formula, symmetry, system, theory, remark, result
Ga₂Ag₂SSe₃, P1, -, DFT-LDA, doubtful: it includes the strain energy of another functional's geometry, heat of formation -0.31 eV per atom
hexagonal YH₃O₃(0001) surface, P6₃/m, 5.2 Å slab, r²SCAN, -, EA 1.25 eV
In₂Rh(101) surface, I4/mcm, 6.4 Å slab, r²SCAN, doubtful: it includes the strain energy of another functional's geometry, surface formation energy 0.84 J/m^2
NbYSi(100) surface, P4/nmm, 7.9 Å slab, DFT-LDA, -, computed band gap E_g 0.00 eV
IrBiS, Pca21, "Pb substituting for Bi, 1 in 8", GGA-PBEsol, -, energy of substitution 0.61 eV
MAX-phase AlTi₂N, -, "Co-for-Ti substitution, on 1 of 16 sublattice sites", PBEsol+DMFT, -, largest long-lived d-shell local moment in the paramagnetic state 0.923 Bohr magnetons; max. instantaneous d moment 1.611 Bohr magnetons
InMgSr₄Ba₂, P4mm, -, optB88-vdW, -, electronic DOS in a window of about ±0.4 eV centered on the Fermi energy 1.129 states/eV per atom
Ga6Al2N3As5, P1, "O substituting for N (site 2 of 3), 1 in 6", r²SCAN, -, a-axis lattice constant 3.796 Å; unit-cell edge length b 6.379 Å; unit-cell edge length c 12.17 Å; atomic volume change ΔΩ/Ω_0 2.626 %